Computed values

Task: estimate the ωB97M-V/SMD//B3LYP-D4 result for the aqueous cleavage of the Ge-Ge bond of Ge(OGeH3)3-GeH3 (a cluster model of germanium under its native oxide) by HF (extra explicit waters: 3, etchant: 1 M, mechanism: associative) (remark: this method missed its lab check).
Answer: product-complex free energy at 25 °C, referenced to the free reactants 9.6 kJ mol⁻¹

Task: estimate the r²SCAN+rVV10 result for PH3 adsorbed on bare IrO2(110) (coverage 0.83 per nm², intact) (remark: the thin slab distorts; at best metastable, as a reacted form is lower in r2SCAN+rVV10).
Answer: Bader charge on the adsorbate (net, positive for electron loss) 0.45 e and work function change upon adsorption -0.76 eV

Q: What does rev-vdW-DF2 give for an adsorbed H atom on the mixed Al–Ir termination of IrAl(110) in the presence of preadsorbed F (11.7 atoms nm⁻²) (in-plane cell area 1.02 nm²) (remark: the surface itself rearranges; the layer has a lower arrangement that the search missed; may include a further rebuilding of the surface)?
A: The Bader charge on the adsorbate (net) is -0.11 e, the adsorption-induced work function change is -0.04 eV and the highest harmonic wavenumber of the adsorbate is 2048 cm-1.

Q: What does HSE06 on r²SCAN geometries give for an O atom (bonded to 3 In and 1 Ga; 2.99 Å from the defect) at an O vacancy with one H 2.0 Å away (charge -1; as H on metal; the missing O was bonded to 3 In; the metals nearest to the vacant site are In at 1.7 Å, In at 1.7 Å, In at 2.2 Å, Ga at 3.6 Å and Ga at 3.6 Å) in amorphous mixed oxide of indium, gallium and zinc in the atomic proportions 3:1:2 (remark: such values missed their lab check; a learned potential made the glass; metals trap two of the electrons, and in HSE06 such forms are almost never as stable as charge +1; the sign means little, as η is near 1)?
A: The ¹⁷O quadrupolar coupling constant C_Q is -1.63 MHz.